Simulation summary

Q: What does HSE06 on r2SCAN+rVV10 geometries give for a bilayer of GaSe-type Ga2SSe (Se-Ga-Ga-S from the bottom) on HfS2 in AbC AbbA stacking (sites lettered from the bottom, anions in capitals, strained to a common lattice) (remark: not checked against measurements)?
A: The valence band edge vs. the vacuum level above the top surface (at 0.21 of the way along Γ→K) is -6.588 eV, the fraction of the VBM state localized on layer 1 from the bottom is 10 %, the fraction of the VBM state localized on layer 2 from the bottom is 90 %, the M-valley conduction band edge E_c relative to the vacuum level on the upper side is -5.119 eV, the layer-resolved CBM weight (layer 1, numbered bottom to top) is 99 % and the layer-resolved CBM weight (layer 2, numbered bottom to top) is 1 %.

Task: estimate the HSE06 on r2SCAN+rVV10 geometries result for a bilayer of PtSSe (S-Pt-Se from the bottom) in AbC BaC stacking (sites lettered from the bottom, anions in capitals) (remark: not checked against measurements).
Answer: valence band edge vs. the vacuum level above the top surface (at 0.23 of the way along Γ→K) -5.367 eV, fraction of the VBM state localized on layer 1 from the bottom 55 %, fraction of the VBM state localized on layer 2 from the bottom 45 %, lowest conduction-band energy referred to the vacuum above (at 0.50 of the way from the zone centre to M) -3.930 eV, layer-resolved CBM weight (layer 1, numbered bottom to top) 20 % and layer-resolved CBM weight (layer 2, numbered bottom to top) 80 %

Q: What does rev-vdW-DF2 give for the AbA–BcB stacking of bilayer MoSSe with its S-Mo-Se sheets in S-to-S contact (at +2% biaxial strain, sites lettered from the bottom, anions in capitals) (remark: not checked against measurements)?
A: The VBM energy with the top-side vacuum level set to zero is -4.797 eV and the conduction band minimum relative to the top vacuum level is -4.235 eV.

Q: What does r2SCAN+rVV10 give for a CuSbP2Se6 monolayer isostructural with monolayer CuInP2S6 (relaxed from a polar start, dipole pointing up) (remark: not checked against measurements; another form is lower than the polar one)?
A: The VBM vs. upper vacuum level (at 0.57 of Γ→M) is -5.444 eV and the zone-center conduction-band minimum (CBM) measured from the upper-surface vacuum level is -3.949 eV.

Task: estimate the rev-vdW-DF2 with spin-orbit coupling result for a bilayer of ZrSSe (Se-Zr-S from the bottom) on SnS2 in AbC AcB stacking (sites lettered from the bottom, anions in capitals, strained to a common lattice) (remark: not checked against measurements).
Answer: Γ-point valence band edge referenced to the upper vacuum level -5.829 eV, fraction of the VBM state localized on layer 1 from the bottom 0.00 %, fraction of the VBM state localized on layer 2 from the bottom 100 %, M-valley conduction band edge E_c relative to the vacuum level on the upper side -5.455 eV, layer-resolved CBM weight (layer 1, numbered bottom to top) 38 % and layer-resolved CBM weight (layer 2, numbered bottom to top) 62 %

Task: estimate the HSE06 on r2SCAN+rVV10 geometries result for a parallel bilayer of CdI2-type ZnCl2 on GaS in AbbA CaB stacking (sites lettered from the bottom, anions in capitals, strained to a common lattice) (remark: not checked against measurements).
Answer: valence band edge vs. the vacuum level above the top surface (at 0.27 of the way along Γ→K) -6.739 eV, fraction of the VBM state localized on layer 1 from the bottom 97 %, fraction of the VBM state localized on layer 2 from the bottom 3 %, M-valley conduction band edge E_c relative to the vacuum level on the upper side -3.480 eV, layer-resolved CBM weight (layer 1, numbered bottom to top) 98 % and layer-resolved CBM weight (layer 2, numbered bottom to top) 2 %

Q: What does optB86b-vdW give for a bilayer of α-In2Se3-type Al2Te3 (fourfold side down) in AbBcA BcCaB stacking (sites lettered from the bottom, anions in capitals) (remark: not checked against measurements; rough, as the gap is nearly or fully closed)?
A: The VBM energy with the top-side vacuum level set to zero is -5.667 eV and the conduction band minimum relative to the top vacuum level is -5.633 eV.

Q: What does HSE06 on r2SCAN+rVV10 geometries give for a bilayer of WSiGeN4 (N-Ge-N-W-N-Si-N from the bottom) on WSiGeN4 (N-Si-N-W-N-Ge-N from the bottom) in AbBcBbA CbBaBbC stacking (sites lettered from the bottom, anions in capitals) (remark: not checked against measurements)?
A: The Γ-point valence band edge referenced to the upper vacuum level is -5.250 eV, the fraction of the VBM state localized on layer 1 from the bottom is 50 %, the fraction of the VBM state localized on layer 2 from the bottom is 50 %, the energy of the conduction band bottom at K with the top-side vacuum level set to zero is -3.128 eV, the layer-resolved CBM weight (layer 1, numbered bottom to top) is 50 % and the layer-resolved CBM weight (layer 2, numbered bottom to top) is 50 %.

Task: estimate the HSE06 on r2SCAN+rVV10 geometries result for a single HfSe2 sheet on a polar monolayer Al2Se3 substrate of the α-In2Se3 structure type (1×1 on 1×1 cells, the polar layer strained to fit, the polar layer's dipole towards HfSe2, which lies on its fourfold side) (remark: not checked against measurements).
Answer: VBM vs. upper vacuum level (at 0.24 of Γ→M) -5.199 eV, fraction of the VBM state localized on layer 1 from the bottom 100 %, fraction of the VBM state localized on layer 2 from the bottom 0.00 %, M-valley conduction band edge E_c relative to the vacuum level on the upper side -4.823 eV, layer-resolved CBM weight (layer 1, numbered bottom to top) 0.00 % and layer-resolved CBM weight (layer 2, numbered bottom to top) 100 %

Q: What does rev-vdW-DF2 give for a bilayer of H-MoSTe (Te-Mo-S from the bottom) on H-MoSTe (S-Mo-Te from the bottom) in AbA BcB stacking (sites lettered from the bottom, anions in capitals) (remark: not checked against measurements)?
A: The VBM energy with the top-side vacuum level set to zero is -6.115 eV and the conduction band minimum relative to the top vacuum level is -5.189 eV.

Task: estimate the HSE06 on r2SCAN+rVV10 geometries result for a 6-layer stack of WSe2 in AbA BcB CaC BcB CaC BcB stacking (sites lettered from the bottom, anions in capitals) (remark: not checked against measurements).
Answer: Γ-point valence band edge referenced to the upper vacuum level -5.204 eV, fraction of the VBM state localized on layer 1 from the bottom 2 %, fraction of the VBM state localized on layer 2 from the bottom 14 %, fraction of the VBM state localized on layer 3 from the bottom 31 %, fraction of the VBM state localized on layer 4 from the bottom 30 % and fraction of the VBM state localized on layer 5 from the bottom 20 %

Task: estimate the PBEsol with spin-orbit coupling result for monolayer In2Te3 in the α-In2Se3 structure (relaxed from a polar start, fourfold metal below and sixfold above) (remark: not checked against measurements).
Answer: Γ-point valence band edge referenced to the upper vacuum level -5.340 eV and zone-center conduction-band minimum (CBM) measured from the upper-surface vacuum level -4.751 eV

Task: estimate the DFT (LDA) result for an SnS-type monolayer of PbSnTe2 (Sn and Te above, Pb and Te below) (relaxed from a polar start) (remark: not checked against measurements; it has no polar well).
Answer: VBM energy with the top-side vacuum level set to zero -4.433 eV and conduction band minimum relative to the top vacuum level -3.687 eV

Task: estimate the rev-vdW-DF2 with spin-orbit coupling result for a bilayer of GaSe-type GaInSe2 (Se-In-Ga-Se from the bottom) on ZrSe2 in AbC AbbA stacking (sites lettered from the bottom, anions in capitals, strained to a common lattice) (remark: not checked against measurements).
Answer: Γ-point valence band edge referenced to the upper vacuum level -5.456 eV, fraction of the VBM state localized on layer 1 from the bottom 94 %, fraction of the VBM state localized on layer 2 from the bottom 6 %, M-valley conduction band edge E_c relative to the vacuum level on the upper side -5.016 eV, layer-resolved CBM weight (layer 1, numbered bottom to top) 98 % and layer-resolved CBM weight (layer 2, numbered bottom to top) 2 %

Q: What does rev-vdW-DF2 with spin-orbit coupling give for a bilayer of PtSSe (Se-Pt-S from the bottom) on SnS2 in AbC AcB stacking (sites lettered from the bottom, anions in capitals, strained to a common lattice) (remark: not checked against measurements)?
A: The valence band edge vs. the vacuum level above the top surface (at 0.41 of the way along Γ→K) is -6.427 eV, the fraction of the VBM state localized on layer 1 from the bottom is 2 %, the fraction of the VBM state localized on layer 2 from the bottom is 98 %, the M-valley conduction band edge E_c relative to the vacuum level on the upper side is -6.027 eV, the layer-resolved CBM weight (layer 1, numbered bottom to top) is 94 % and the layer-resolved CBM weight (layer 2, numbered bottom to top) is 6 %.

Task: estimate the optB86b-vdW result for CdI2-type bilayer ZnI2, parallel layers, stacking AbC AbC (sites lettered from the bottom, anions in capitals) (remark: not checked against measurements).
Answer: VBM energy with the top-side vacuum level set to zero -6.128 eV and conduction band minimum relative to the top vacuum level -4.278 eV

Task: estimate the optB86b-vdW result for a parallel bilayer of GaSe in AbbA BccB stacking (at +4% biaxial strain, sites lettered from the bottom, anions in capitals) (remark: not checked against measurements).
Answer: VBM energy with the top-side vacuum level set to zero -5.539 eV and conduction band minimum relative to the top vacuum level -4.870 eV

Task: estimate the rev-vdW-DF2 with spin-orbit coupling result for an antiparallel bilayer of CdI2-type ZnBr2 on ZrS2 in AbC BaC stacking (sites lettered from the bottom, anions in capitals, strained to a common lattice) (remark: not checked against measurements).
Answer: Γ-point valence band edge referenced to the upper vacuum level -6.538 eV, fraction of the VBM state localized on layer 1 from the bottom 99 %, fraction of the VBM state localized on layer 2 from the bottom 1 %, M-valley conduction band edge E_c relative to the vacuum level on the upper side -5.382 eV, layer-resolved CBM weight (layer 1, numbered bottom to top) 99 % and layer-resolved CBM weight (layer 2, numbered bottom to top) 1 %

Q: What does rev-vdW-DF2 give for a WS2 multilayer of 6 layers stacked AbA CaC AbA BcB AbA BcB (sites lettered from the bottom, anions in capitals) (remark: not checked against measurements)?
A: The VBM energy with the top-side vacuum level set to zero is -5.386 eV and the conduction band minimum relative to the top vacuum level is -4.345 eV.

Task: estimate the r2SCAN+rVV10 result for SnSSe on SnSe2 with the Se plane at the interface (Se-Sn-S upward), AbC BcA stacking (sites lettered from the bottom, anions in capitals, strained to a common lattice) (remark: not checked against measurements).
Answer: VBM vs. upper vacuum level (at 0.24 of Γ→M) -6.531 eV, fraction of the VBM state localized on layer 1 from the bottom 97 %, fraction of the VBM state localized on layer 2 from the bottom 3 %, M-valley conduction band edge E_c relative to the vacuum level on the upper side -5.673 eV, layer-resolved CBM weight (layer 1, numbered bottom to top) 56 % and layer-resolved CBM weight (layer 2, numbered bottom to top) 44 %

Task: estimate the DFT (LDA) result for a bilayer of boron phosphide on WSSe (Se-W-S from the bottom) in AbA Bc stacking (sites lettered from the bottom, anions in capitals, strained to a common lattice) (remark: not checked against measurements).
Answer: VBM energy with the top-side vacuum level set to zero -5.367 eV and conduction band minimum relative to the top vacuum level -4.632 eV